First-principles data

At the r2SCAN level, Mn31CrN32 (space group I4/mmm) shows a volumetric mass density of 6.22 g cm⁻³, an energy above the lowest-energy combination of other phases of 2 meV/atom, a cohesive energy of 4.61 eV atom⁻¹ and a total DOS at the Fermi energy of 0.30 per eV per atom.

At the r2SCAN level, Sr6Nb2O11(1-21) surface (space group P1, no. 1) shows an E_surf of 1.00 J/m².